Calculations on Ge_Ru at the ISF on the (111) plane in elemental ruthenium (Fm-3m, no. 225) with r2SCAN (VASP) (remark: not checked against measurements; the reference site may not be converged) yield a ΔE_seg (site adjacent to the fault plane, nearest position, negative = segregation favored) of 0.437 eV and a segregation energy at the lowest-energy site near the fault (negative = bound) of -0.053 eV.
With PBEsol on rescaled r2SCAN geometries (VASP), we obtain for interstitial Ni at the intrinsic stacking fault on (111) in Si (Fd-3m) (charge 0) (remark: not checked against measurements) an E_seg at the most favorable fault site, negative for attraction to the fault of -0.361 eV.
With RPBE on rescaled rev-vdW-DF2 geometries, we obtain for substitutional Sn at the Pt site 1.0 Å below the Si-terminated PtSi(011) surface (cell edges b₀ < a₀ < c₀, Sn sits off the site in the optimized structure) (remark: the same calculation in rev-vdW-DF2 missed its lab check on pure metals; reference state: metastable, as a structure with a displaced host atom lies lower) a segregation energy relative to the equivalent site 4.0 Å below the surface (negative if this site is favored) of -2.52 eV.
With PBEsol on r2SCAN geometries, we obtain for Sb replacing As at the coherent twin interface with (111) twin plane in indium monoarsenide (F-43m, no. 216) (ortho-twin, in the 0 charge state) (remark: not checked against measurements) a ΔE_seg (site adjacent to the fault plane, nearest position, negative = segregation favored) of -0.005 eV.
Calculations on interstitial Fe at the (111) extrinsic stacking fault in germanium (Fd-3m, no. 227) (defect charge of 0) with r2SCAN (VASP) (remark: not checked against measurements; the reference site may not be converged) yield a segregation energy E_seg for the most favourable site at or adjacent to the fault (negative for binding) of -0.135 eV.
Calculations on N substituting for one Cu atom at a depth of 1.0 Å in Al-terminated θ-CuAl2(001) (N displaced from the lattice site after relaxation) with BEEF-vdW on rescaled rev-vdW-DF2 geometries (remark: the same calculation in rev-vdW-DF2 missed its lab check on pure metals; metastable, as a structure with a displaced host atom lies lower; reference state: metastable, as the impurity lies lower away from the site) yield a segregation energy relative to the equivalent site 3.5 Å below the surface (negative if this site is favored) of -1.05 eV.
With r2SCAN (VASP), we obtain for Ag on Al's site at the intrinsic stacking fault on (111) in Al (Fm-3m) (remark: not checked against measurements) a ΔE_seg (site adjacent to the fault plane, nearest position, negative = segregation favored) of 0.012 eV and a segregation energy at the lowest-energy site near the fault (negative = bound) of -0.014 eV.
With PBEsol on r2SCAN geometries, we obtain for Al_Ru at the (110) APB in ruthenium monoaluminide (Pm-3m, no. 221) (1/2[1-11] translation, with the structure then moved off ideal parallel to the fault plane) (remark: not checked against measurements; the reference site may not be converged) a ΔE_seg (site adjacent to the fault plane, nearest position, negative = segregation favored) of 0.008 eV and a segregation energy at the lowest-energy site near the fault (negative = bound) of -0.025 eV.
Calculations on Sc on Cd's site at the coherent twin boundary on (111) in CdTe (F-43m) (a rotation twin, charge +1) with r²SCAN (remark: not checked against measurements) yield a dopant segregation energy at the site closest to the fault plane, taken from the side of the polar fault with the lower dopant energy, negative values meaning segregation is favored of -0.012 eV.
With r²SCAN, we obtain for H_i at the I2 fault lying in the (0001) plane in osmium (P6_3/mmc, no. 194) (remark: not checked against measurements) an E_seg at the most favorable fault site, negative for attraction to the fault of -0.235 eV.
Calculations on Se replacing Rh at the coherent twin interface with (111) twin plane in metallic rhodium (Fm-3m, no. 225) with PBEsol on r2SCAN geometries (remark: not checked against measurements) yield a ΔE_seg (site adjacent to the fault plane, nearest position, negative = segregation favored) of -0.103 eV.
With r²SCAN, we obtain for Ru_Cu at the ISF on the (111) plane in copper (Fm-3m, no. 225) (remark: not checked against measurements) a ΔE_seg (site adjacent to the fault plane, nearest position, negative = segregation favored) of 0.037 eV and a segregation energy at the lowest-energy site near the fault (negative = bound) of -0.016 eV.
Calculations on a vacant Sb site at the coherent twin boundary lying on the (111) plane in gallium(III) antimonide (F-43m, no. 216) (ortho-twin, in the +1 charge state) with r²SCAN (remark: not checked against measurements) yield a dopant segregation energy at the site closest to the fault plane, taken from the side of the polar fault with the lower dopant energy, negative values meaning segregation is favored of -0.047 eV.
With HSE06 on r2SCAN geometries (VASP), we obtain for substitutional V on the Si site at the (3,1) single Shockley stacking fault on the (0001) plane in carborundum (P6_3mc, no. 186) (polytype 4H, Zhdanov numbers along the outward normal of the Si face, net charge +1) (remark: not checked against measurements; uncertain by about 0.005 eV from the potential step across the fault) an energy change on moving the guest from a bulk cubic site on its lower-energy side of the polar fault to the site nearest the fault plane (negative if bound) of 0.030 eV and an energy change on moving the guest from a bulk cubic site on its lower-energy side of the polar fault to the lowest-energy site near the fault (negative if bound) of 0.007 eV.
With r²SCAN, we obtain for V on Pt's site at the intrinsic stacking fault on (111) in Pt (Fm-3m) (remark: not checked against measurements) a ΔE_seg (site adjacent to the fault plane, nearest position, negative = segregation favored) of 0.013 eV and a segregation energy at the lowest-energy site near the fault (negative = bound) of -0.037 eV.
Calculations on the Si-terminated IrSi(011) surface with one Si atom at 2.7 Å depth replaced by Hf (indices refer to a cell with b < a < c) with BEEF-vdW on rescaled rev-vdW-DF2 geometries (remark: the same calculation in rev-vdW-DF2 missed its lab check on pure metals; a whole plane shifted sideways, so it may depend on the slab's size; reference state: a whole plane shifted sideways, so it may depend on the slab's size) yield a segregation energy relative to the equivalent site 4.5 Å below the surface (negative if this site is favored) of -0.61 eV.
Calculations on Zr on B's site at the intrinsic stacking fault on (111) in BN (F-43m) (charge +1) with PBEsol on r2SCAN geometries (remark: not checked against measurements) yield a dopant segregation energy at the site closest to the fault plane, taken from the side of the polar fault with the lower dopant energy, negative values meaning segregation is favored of -0.685 eV.
Calculations on Co replacing Zn at the I2 fault, (0001) plane, in zinc monoxide (P6_3mc, no. 186) (defect charge of 0) with PBEsol on r2SCAN geometries (remark: not checked against measurements) yield a ΔE_seg (site adjacent to the fault plane, nearest position, negative = segregation favored) of -0.022 eV.
With BEEF-vdW on rescaled rev-vdW-DF2 geometries, we obtain for Br in place of one Si atom in the top plane of the Si-terminated MnP-type RhSi(011) surface (axes b < a < c) (remark: the same calculation in rev-vdW-DF2 missed its lab check on pure metals; reference state: a whole plane shifted sideways, so it may depend on the slab's size) a segregation energy relative to the equivalent site 4.2 Å below the surface (negative if this site is favored) of -3.07 eV.
Calculations on one In atom filling a single Si vacancy in the uppermost plane of the Co/Si-terminated CoSi (100) facet with rev-vdW-DF2 (remark: this method missed its lab check on pure metals) yield a segregation energy relative to the equivalent site 4.4 Å below the surface (negative if this site is favored) of -1.91 eV.
With PBEsol on r2SCAN geometries, we obtain for In on C's site at the coherent twin boundary on (111) in C (Fd-3m) (charge 0, with its carrier, as in a heavily doped crystal) (remark: not checked against measurements) a ΔE_seg (site adjacent to the fault plane, nearest position, negative = segregation favored) of -0.488 eV.
Calculations on the N vacancy at the extrinsic stacking fault on (0001) in GaN (P63mc) (charge +1) with r²SCAN (remark: not checked against measurements) yield a dopant segregation energy at the site closest to the fault plane, taken from the side of the polar fault with the lower dopant energy, negative values meaning segregation is favored of 0.137 eV and a dopant segregation energy at the most favorable site near the fault, taken from the side of the polar fault with the lower dopant energy, negative values meaning segregation is favored of 0.018 eV.
Calculations on Ti-site Sc at the energy barrier top for 1/2[1-10] shear on (110) in titanium(III) nitride (Fm-3m, no. 225) with RPBE on r2SCAN geometries (remark: not checked against measurements) yield a ΔE_seg (site adjacent to the fault plane, nearest position, negative = segregation favored) of 0.186 eV and a segregation energy at the lowest-energy site near the fault (negative = bound) of 0.039 eV.
Calculations on the niobium vacancy at the unstable stacking fault (USF) on (110) for a slip vector of 1/2[1-11] in columbium (Im-3m, no. 229) with PBEsol on r2SCAN geometries (remark: not checked against measurements) yield a ΔE_seg (site adjacent to the fault plane, nearest position, negative = segregation favored) of -0.697 eV.